First-principles data

| formula | symmetry | functional | result |
|---|---|---|---|
| V4Mo3Rh | Pmmm | r2SCAN | V_zz(Rh) 9.65 ×10²¹ V/m²; EFG asymmetry (Rh) 0.35 |
| Li2TlIO6 | R3 | r2SCAN | V_zz(Tl) 6.03 ×10²¹ V/m²; EFG asymmetry (Tl) 0.00; V_zz(I) -0.091 ×10²¹ V/m²; EFG asymmetry (I) 0.00; abs(C_Q) for I 1.51 MHz; highest-frequency I NQR line 0.454 MHz |
| Ag2Au2Sb | P4/mbm | r2SCAN | V_zz(Ag) -3.65 ×10²¹ V/m²; EFG asymmetry (Ag) 0.97; V_zz(Sb) -6.42 ×10²¹ V/m²; EFG asymmetry (Sb) 0.00; abs(C_Q) for Sb 84.3 MHz; highest-frequency Sb NQR line 25.3 MHz |
| Mg2MnRuAs2 | Ibam | r2SCAN | V_zz(Mg) -1.66 ×10²¹ V/m²; EFG asymmetry (Mg) 0.11; abs(C_Q) for Mg 7.96 MHz; highest-frequency Mg NQR line 2.38 MHz; V_zz(Mn) -3.06 ×10²¹ V/m²; EFG asymmetry (Mn) 0.79 |